crystal & space group & case & experiment & theory & remark & highest phonon wavenumber at q = 0 (without LO–TO splitting) [1/cm] \\
\hline
SrAgZn2Si2 & P-3m1 & - & - & PET-OMat-S (machine-learned potential) & without LO-TO splitting & 266 \\
ordered Hg$_{0.5}$Zn$_{0.5}$SnS$_{2}$ & C2/m, monoclinic & - & - & DFT (PBEsol) & without LO-TO splitting & 353 \\
WV$_{4}$Zr & F-43m, cubic & at 9 GPa & - & HSE06 hybrid DFT & without LO-TO splitting & 346 \\
S & P3221 & +1.5% uniaxial strain along [0001], other dimensions held & unstrained S (orthorhombic (rhombic), Fddd): highest zone-centre phonon = 473 cm⁻¹ (polycrystal, 300 K, Raman-active Ag internal mode, Raman scattering) & r²SCAN+D3(BJ) & without LO-TO splitting & 503 \\
Br₄LiNaSr & Cm, No. 8 & at 4 GPa & - & HSE06 hybrid DFT & without LO-TO splitting & 275 \\
Ti2Li & I4/mmm & on the lattice of Ti2Ag & - & HSE06 hybrid DFT & without LO-TO splitting & 409 \\
cristobalite-type AlPO4 & I-4 & - & - & DFT (PBEsol) & without LO-TO splitting & 1093 \\
MoV$_{2}$N$_{3}$ & R32, rhombohedral & on the lattice of Ta2MoN3 & - & HSE12s & without LO-TO splitting & 513 \\
Sc4MgZn3Sn4 & Imm2 & - & - & DFT (PBEsol) & without LO-TO splitting & 319 \\
InGa2N2As & P3m1 & - & - & SevenNet-l3i5 (machine-learned potential) & without LO-TO splitting & 515 \\
ZrRuNiGa & F-43m & - & - & HSE06 hybrid DFT & without LO-TO splitting & 220 \\
Ir$_{2}$Na & Fd-3m, cubic & - & - & PET-MAD-S 1.6 (machine-learned potential) & without LO-TO splitting & 240 \\
Y$_{4}$Ca$_{2}$SO$_{7}$ & R3m, rhombohedral & - & - & SevenNet-0 (machine-learned potential) & without LO-TO splitting & 496 \\
Zn$_{2}$MgBeS$_{4}$ & P-42m, tetragonal & -0.5% biaxial strain in the (100) plane & - & DFT (PBEsol) & without LO-TO splitting & 503 \\
LiRbTeBr$_{6}$ & P312, trigonal & - & - & DFT (PBEsol) & without LO-TO splitting & 261 \\
RuY & Pm-3m, cubic & - & - & DFT (PBEsol) & without LO-TO splitting & 164 \\
InKH$_{2}$F$_{4}$ & I422, tetragonal & - & - & HSE06 hybrid DFT & without LO-TO splitting & 1328 \\
beta-PtO$_{2}$ & Pnnm, orthorhombic & -1.5% uniaxial strain along [001] & unstrained PtO2 (α, P-3m1): highest zone-centre phonon = 560 cm⁻¹ (Eg, highest of Raman-active modes only, Raman scattering) & HSE06 hybrid DFT & without LO-TO splitting & 779 \\
PtNb$_{7}$ & P4/mmm, tetragonal & - & - & r2SCAN meta-GGA & without LO-TO splitting & 246 \\
PbFe$_{3}$Si$_{2}$ & P-6m2, hexagonal & - & - & DFT (PBEsol) & without LO-TO splitting & 343 \\
K2PbSe2O8 & R-3m & - & - & DFT (PBEsol) & without LO-TO splitting & 876 \\
W$_{6}$SiAs & Pm-3, cubic & - & - & HSE06 hybrid DFT & without LO-TO splitting & 309 \\
Ti$_{2}$ZrPb$_{3}$O$_{9}$ & P4mm, tetragonal & - & - & MACE-MPA-0 (machine-learned potential) & without LO-TO splitting & 884 \\
Bi$_{3}$Sn$_{4}$Cs & P4/mmm, tetragonal & - & - & HSE06 hybrid DFT & without LO-TO splitting & 144 \\
BiAgO$_{2}$ & R-3m, rhombohedral & - & - & r2SCAN meta-GGA & without LO-TO splitting & 551 \\
Pb2GeSn & Pmm2 & at 4.5 GPa & - & DFT-LDA & without LO-TO splitting & 227 \\
ordered MgAl$_{0.5}$Ga$_{1.5}$O$_{4}$ & R-3m, rhombohedral & - & - & r2SCAN meta-GGA & without LO-TO splitting & 718 \\
NaPSe$_{2}$ & R-3m, rhombohedral & - & - & DFT (PBEsol) & doubtful; without LO-TO splitting & 323 \\
Ba2ScZrO6 & Fm-3m & - & - & r2SCAN meta-GGA & without LO-TO splitting & 746 \\
MgNiSc & P-62m, hexagonal & - & - & PET-OMat-S (machine-learned potential) & without LO-TO splitting & 318 \\
NbLuO$_{4}$ & P2/c, monoclinic & - & - & r²SCAN+D3(BJ)-ATM & without LO-TO splitting & 809 \\
TiCdTeO$_{6}$ & P312, trigonal & - & - & DFT (PBEsol) & without LO-TO splitting & 661 \\